First-principles data

Compound & Case & Method & Remark & Relaxation volume of the defect with charge 0 [Å³] & Rate of change of formation energy with (001) in-plane biaxial tensile strain at charge 0 [meV/%] & Formation energy change per unit tensile strain under [100] uniaxial stress, defect charge 0 [meV/%] \\
\hline
monoclinic hafnium dioxide & Hf-site Sc next to interstitial Li, most stable geometry for each charge state & HSE06 & not checked against measurements & 1.9 & -37 & -36 \\